HfNbCN [R3m] by GGA-PBE -> DOS within ~0.2 eV of E_F 0.340 states/eV per atom, Fermi-surface average of v_F 6.491 10⁵ m/s
InAlSe2Te [Cm], sheet, 1 layer by LDA -> DOS within ~0.2 eV of E_F 0.131 states/eV per atom
ordered PtGe0.5Si0.5 [Pmn21] by WC -> DOS within ~0.2 eV of E_F 0.240 states/eV per atom
Hf2Mo2CN [Cmmm], (100) surface, 10.4 Å film by GGA-PBEsol -> DOS within ~0.2 eV of E_F 0.818 states/eV per atom
TaNbCN (11-20) [R3m], 9.5 Å thick film by GGA-PBE -> DOS within ~0.2 eV of E_F 0.464 states/eV per atom
Nb2C, slab cut parallel to the (10-10) plane, ~11 Å thick, outermost Nb replaced by Ti by GGA-PBE -> DOS within ~0.2 eV of E_F 0.663 states/eV per atom, spin polarization ratio near the Fermi energy 44.01 %, maximum local spin moment 0.341 Bohr magnetons
HfZr2CN2 [I4mm] by LDA -> DOS within ~0.2 eV of E_F 0.263 states/eV per atom
RhNiAl2 (110) [P4/mmm], 10.4 Å thick film by LDA -> DOS within ~0.2 eV of E_F 0.467 states/eV per atom
LaNi2As2 (101) [I4/mmm], 7.6 Å thick film by GGA-PBEsol -> DOS within ~0.2 eV of E_F 0.828 states/eV per atom
RhO2 (001) [P42/mnm], 7.8 Å thick film by GGA-PBE -> DOS within ~0.2 eV of E_F 0.904 states/eV per atom
RhCu2 [I4/mmm] by GGA-PBE -> DOS within ~0.2 eV of E_F 1.077 states/eV per atom, Fermi-surface average of v_F 3.180 10⁵ m/s
RuC2 [Pmmn] by r²SCAN -> DOS within ~0.2 eV of E_F 0.615 states/eV per atom
ZrTaS4 [P2/m] by GGA-PBE -> DOS within ~0.2 eV of E_F 0.344 states/eV per atom
D024 TiNi3 (0001), 18.7 Å thick film by r2SCAN+rVV10 (remark: doubtful) -> DOS within ~0.2 eV of E_F 0.292 states/eV per atom
SrLaBi (100) [I4/mmm], 9.8 Å thick film by r²SCAN -> DOS within ~0.2 eV of E_F 0.934 states/eV per atom
B2 NiAl [Pm-3m], (110) surface, 6.1 Å film by PW91 -> DOS within ~0.2 eV of E_F 0.552 states/eV per atom
TlSe (10-10) [P63/mmc], 9.0 Å thick film by PBE+D3(BJ) -> DOS within ~0.2 eV of E_F 0.545 states/eV per atom
hcp Ru [P63/mmc], (10-10) surface, 14.1 Å film by PBE+D2 -> DOS within ~0.2 eV of E_F 1.223 states/eV per atom
NbSe2 [P63/mmc], sheet, 2 layers by LDA (VWN) -> DOS within ~0.2 eV of E_F 0.866 states/eV per atom
Ta2NbSi6 (001) [C222], 6.6 Å thick film by vdW-DF-C09 -> DOS within ~0.2 eV of E_F 0.854 states/eV per atom
NiAs-type LaI (11-20), 6.0 Å thick film by GGA-PBE -> DOS within ~0.2 eV of E_F 1.315 states/eV per atom
WMoO5 (010) [Amm2], 3.7 Å thick film by GGA-PBEsol -> DOS within ~0.2 eV of E_F 0.345 states/eV per atom
Re2Cr (0001) [P-3m1], 19.7 Å thick film by GGA-PBE (remark: doubtful) -> DOS within ~0.2 eV of E_F 1.088 states/eV per atom
PtNiGe2 [Pmc21] by PW91 -> DOS within ~0.2 eV of E_F 0.278 states/eV per atom